Computed values

Within DFT-r2SCAN, an In atom (with a share of the trapped electrons; neighbours O at 2.08, 2.18, 2.24 and 2.50 Å; nearest metal In at 2.88 Å; 1.33 Å from the defect) at an O vacancy (charge 0; the missing O was bonded to 3 In; nearest metals In at 1.3 Å, In at 1.7 Å, In at 3.4 Å, Zn at 3.5 Å and In at 3.5 Å) in amorphous In-Zn-O with In:Zn = 2:1 (remark: not checked against measurements; a learned potential made the glass; the structure isn't a minimum in HSE06; it may ionize in a larger cell; includes a lasting rearrangement of the glass; with the core hole its sign may differ) is found to have an In 1s XPS binding energy shift (initial-state approximation) referenced to the mean of all In sites in the defect-free film of -0.11 eV and a ΔEB(In 1s, initial state) with respect to the same site in the defect-free cell of 0.13 eV.
An In atom (bonded to 5 O; to 6 O without the defect; 2.44 Å from the defect) at an O vacancy (charge 0; the missing O was bonded to 3 In; nearest metals In at 2.3 Å, In at 2.3 Å, In at 2.4 Å, In at 2.8 Å and In at 3.2 Å) in amorphous In-Zn oxide (In:Zn = 5:1) was studied in DFT-r2SCAN (remark: not checked against measurements; a learned potential made the glass; with the core hole its sign may differ), where its In 1s XPS binding energy shift (initial-state approximation) referenced to the mean of all In sites in the defect-free film equals 0.54 eV and its ΔEB(In 1s, initial state) with respect to the same site in the defect-free cell equals 0.37 eV.
Within DFT-r2SCAN, an In atom (bonded to 6 O; to 5 O without the defect; 2.49 Å from the defect) at interstitial H (charge -1; as a hydroxyl; nearest metals Zn at 2.3 Å, In at 2.5 Å, Zn at 2.5 Å, Zn at 2.7 Å and In at 3.0 Å) in amorphous In-Zn oxide (In:Zn = 1:1) (remark: not checked against measurements; a learned potential made the glass; it may ionize in a larger cell; metals trap two of the electrons, and in HSE06 such forms are almost never as stable as charge +1; includes a lasting rearrangement of the glass; without the cell's charged background, about 0.2 eV higher per unit of positive charge; with the core hole its sign may differ) is found to have an In 1s XPS binding energy shift (initial-state approximation) referenced to the mean of all In sites in the defect-free film of 0.11 eV and a ΔEB(In 1s, initial state) with respect to the same site in the defect-free cell of -0.05 eV.
Within DFT-r2SCAN, an In atom (bonded to 6 O; 3.63 Å from the defect) at interstitial H (charge -1; as H on metal; nearest metals In at 1.7 Å, In at 2.1 Å, In at 2.9 Å, Ga at 3.0 Å and In at 3.6 Å) in amorphous In-Ga-O with In:Ga = 3:1 (remark: not checked against measurements; a learned potential made the glass; usually not the lowest form at this charge; includes a lasting rearrangement of the glass; without the cell's charged background, about 0.2 eV higher per unit of positive charge; with the core hole its sign may differ) is found to have an In 1s XPS binding energy shift (initial-state approximation) referenced to the mean of all In sites in the defect-free film of -0.10 eV and a ΔEB(In 1s, initial state) with respect to the same site in the defect-free cell of 0.16 eV.